DFT results

Ba2Zn3GaGe4 in No. 115
functional: r2SCAN meta-GGA
ε′(633 nm): 6.8
Im(ε) at 633 nm: 22

LuCoC2 in No. 38
functional: r2SCAN meta-GGA
colour parameter L*: 66
CIE a*: 5
color parameter b*: -2
chroma C*: 5

Ti2RhSi2 in No. 127
functional: r2SCAN meta-GGA
mean net atomic charge of Ti from Bader analysis: 1.37 e
mean net atomic charge of Rh from Bader analysis: -1.50 e
mean net atomic charge of Si from Bader analysis: -0.62 e

Cs2K2SI2 in I4/mmm
functional: r2SCAN+rVV10 shifted to the HSE06 gap
static index of refraction (electronic only): 1.72
ε_inf: 2.94
n(589 nm): 1.77
long-wavelength birefringence: 0.060
birefringence at 589 nm: 0.076
direct absorption onset at α = 1 μm⁻¹: 2.75 eV

RbLiZrSe3 in No. 11
functional: r2SCAN+rVV10
conduction-band density-of-states effective mass: 2.3 m₀
conduction band effective density of states N_c at 300 K: 8.8e+19 cm⁻³
energy separation between the two lowest conduction bands: 0.22 eV
effective mass (holes): 0.90 m₀
valence-band density-of-states effective mass: 3.7 m₀
effective valence band density of states (300 K): 1.8e+20 cm⁻³

HfRh5Zn2 in No. 139
functional: r2SCAN meta-GGA
plasma frequency: 4.04 eV
root-mean-square Fermi velocity: 4.48 ×10⁵ m/s
electrical resistivity times electron MFP: 14.4 ×10⁻¹⁶ Ω m²
minimum plasma frequency: 3.57 eV
Drude plasma energy (maximum over directions): 4.26 eV
product of bulk resistivity and mean free path (ρ_0λ) along the optimal axis: 13.6 ×10⁻¹⁶ Ω m²

Rb2SrTlSb2 in Pmc21
functional: r2SCAN+rVV10
plasma frequency: 2.27 eV
root-mean-square Fermi velocity: 6.93 ×10⁵ m/s
electrical resistivity times electron MFP: 73.4 ×10⁻¹⁶ Ω m²
minimum plasma frequency: 0.26 eV
Drude plasma energy (maximum over directions): 3.89 eV
product of bulk resistivity and mean free path (ρ_0λ) along the optimal axis: 25.8 ×10⁻¹⁶ Ω m²

Ni7Pt2Cu in P-1
functional: r2SCAN meta-GGA
remark: metallic, and in good metals electrons carry most of the heat
B/G: 2.27
compressional wave velocity: 5.12 km/s
transverse acoustic velocity: 2.70 km/s
average speed of sound: 3.01 km/s
Debye characteristic temperature: 394 K
minimum phonon thermal conductivity: 1.1 W/(m·K)